Compound; Space group; Case; Method; Result; experiment
In2GaN3; P-3m1; +2.25% biaxial strain in the (10-10) plane; LDA; lowest optical phonon at the zone centre (negative if imaginary) -116.4 cm⁻¹; -
Al2Mo; Fm-3m; -; PBE; lowest optical phonon at the zone centre (negative if imaginary) 259.9 cm⁻¹; -
wurtzite AlAs; P63mc; on the lattice of GaAs; RPBE; lowest optical phonon at the zone centre (negative if imaginary) 76.39 cm⁻¹; -
Cu2ZrWO6; R-3, No. 148; -; PET-MAD-S 1.6 (machine-learned potential); lowest optical phonon at the zone centre (negative if imaginary) 84.74 cm⁻¹; -
zirconium disulfide; -; two-dimensional structure, isotropic in-plane strain of +2%; SevenNet-0+D3(BJ) (machine-learned potential); lowest optical phonon at the zone centre (negative if imaginary) 155.2 cm⁻¹; -
AlN; P-6m2; -; rVV10; lowest optical phonon at the zone centre (negative if imaginary) -116.8 cm⁻¹; -
In3AlO6; R3; -; PBE; "lowest optical phonon at the zone centre (negative if imaginary) 127.6 cm⁻¹; mean electronic relative permittivity 4.664; long-wavelength refractive index (mean over directions) 2.160"; -
NiAs-type manganese selenide; -; -; r²SCAN; lowest optical phonon at the zone centre (negative if imaginary) 93.14 cm⁻¹; -
3C-silicon carbide; -; -1.5% uniaxial deformation along [110]; SevenNet-l3i5 (machine-learned potential); lowest optical phonon at the zone centre (negative if imaginary) 697.4 cm⁻¹; -
Ca2BiTaO6; I4/m, No. 87; -; MACE-MPA-0 (machine-learned potential); lowest optical phonon at the zone centre (negative if imaginary) -190.7 cm⁻¹; -
2H-tungsten diselenide; -; shear strain of +4.5% between the [1-100] and [0001] directions; PBE+D3(BJ); "lowest optical phonon at the zone centre (negative if imaginary) 21.34 cm⁻¹; mean electronic relative permittivity 13.11; long-wavelength refractive index (mean over directions) 3.621"; unstrained WSe2 (P63/mmc): refractive index = 4.5
matlockite-type BaFCl; -; keeping the BaFBr lattice; PBEsol; "lowest optical phonon at the zone centre (negative if imaginary) 73.63 cm⁻¹; mean electronic relative permittivity 2.943; long-wavelength refractive index (mean over directions) 1.716; birefringence (extraordinary less ordinary index) -0.015"; unstrained BaFCl (tetragonal, P4/nmm): refractive index = 1.64 (single value)
ordered Cd0.5Zn0.5Se; R3m, No. 160; -; PBE; lowest optical phonon at the zone centre (negative if imaginary) 42.75 cm⁻¹; -
wurtzite GaP; P63mc; +1.5% uniaxial strain along [1-100]; PBEsol; lowest optical phonon at the zone centre (negative if imaginary) 73.26 cm⁻¹; -
antimony trisulfide; C2/m, No. 12; -3% (001) biaxial strain; r2SCAN+D3(BJ); lowest optical phonon at the zone centre (negative if imaginary) 41.05 cm⁻¹; -
In2TiAlSbAs3; Cm, No. 8; -; MACE-MPA-0 (machine-learned potential); lowest optical phonon at the zone centre (negative if imaginary) 36.30 cm⁻¹; -
BVC2; R3m, No. 160; -; PBE; lowest optical phonon at the zone centre (negative if imaginary) 203.0 cm⁻¹; -
FeCoO3; R-3; -; PET-OMat-S (machine-learned potential); lowest optical phonon at the zone centre (negative if imaginary) 189.2 cm⁻¹; -
C15 SrRh2; -; -; PET-MAD-S 1.6 (machine-learned potential); lowest optical phonon at the zone centre (negative if imaginary) 74.26 cm⁻¹; -
MgAc4HgGe2; R-3m, No. 166; -; PET-OMat-S (machine-learned potential); lowest optical phonon at the zone centre (negative if imaginary) 37.38 cm⁻¹; -
CdPbSeTe; P3m1, No. 156; -; RPBE; lowest optical phonon at the zone centre (negative if imaginary) 22.03 cm⁻¹; -
HfNiSn; F-43m; on the lattice of HfPdSn; PET-OMat-S (machine-learned potential); lowest optical phonon at the zone centre (negative if imaginary) 133.1 cm⁻¹; -
CuAu-type In0.5Ga0.5As; -; -0.75% (001) biaxial strain; PBE; lowest optical phonon at the zone centre (negative if imaginary) 58.00 cm⁻¹; -
GaYP2; P3m1, No. 156; -; PET-MAD-S 1.6+D3(BJ) (machine-learned potential); lowest optical phonon at the zone centre (negative if imaginary) 35.30 cm⁻¹; -